DFT (PBEsol) gives Cl substituting for Se (6-fold site) in a sheet of Bi2Se3 (under +1% of biaxial strain in its plane, 8.33% Cl) (remark: doubtful: the moment doesn't fit the electron count, so bands are partly filled on this k-mesh) a M_tot per cell of 0.550 μB and a maximum local spin moment of 0.024 μB.
DFT-LDA gives a neutral Na vacancy (site 1 of 2) in Na2H6SeSO10 (P1) (40-atom cell) a M_tot per cell of 1 μB and a maximum local spin moment of 0.215 μB.
rev-vdW-DF2 predicts that a neutral vacancy on the N sublattice (V_N) (site 5 of 8) in B₇N₈Sc (No. 8) (48-atom cell) (remark: doubtful) has a M_tot per cell of 0.333 μB and a maximum local spin moment of 0.108 μB.
RPBE gives a B atom occupying a C lattice site (B_C) (next to 4 Si) in C₃Si₂ (No. 166) (16.7% B) (remark: doubtful) a M_tot per cell of 0.206 μB and a maximum local spin moment of 0.068 μB.
DFT (PBE) gives a neutral Hf-on-Sb antisite in SrHfSb2Te2 (P4mm) (24-atom cell) (remark: doubtful) a M_tot per cell of 0.358 μB and a maximum local spin moment of 0.050 μB.
DFT (PBEsol) gives N substituting for O (next to 2 Si) in TiSi2O6 (C222) (16.7% N) a M_tot per cell of 1 μB and a maximum local spin moment of 0.481 μB.
r²SCAN+rVV10 predicts that a Fe atom occupying a Mn lattice site (Fe_Mn) in rutile F₂Mn (1 in 8) has a M_tot per cell of 1 μB and a maximum local spin moment of 4.601 μB.
DFT (PBE) predicts that Al substituting for Si in GeSiN2O (Cm) (1 in 6) has a M_tot per cell of 0.998 μB and a maximum local spin moment of 0.158 μB.
DFT-LDA predicts that O substituting for F in CaCrF4 (I4/mcm) (1 in 16) has a M_tot per cell of 15 μB and a maximum local spin moment of 3.975 μB.
LDA+U predicts that N substituting for O (site 1 of 4) in CdZnSnO4 (Pmc21) (12.5% N) (remark: doubtful: the k-mesh, or the interpolation on it, may be too coarse) has a M_tot per cell of 1.029 μB.
PBE+D3(BJ) predicts that a Sb atom occupying a Te lattice site (Sb_Te) in ordered MoSe₁.₅Te₀.₅ (No. 156) (1 in 4) (remark: doubtful) has a M_tot per cell of 0.146 μB and a maximum local spin moment of 0.020 μB.
r²SCAN+rVV10 predicts that a Fe atom occupying a Co lattice site (Fe_Co) in CoCu₂S₄Sn (No. 121) (1 in 4) has a M_tot per cell of 1 μB and a maximum local spin moment of 3.197 μB.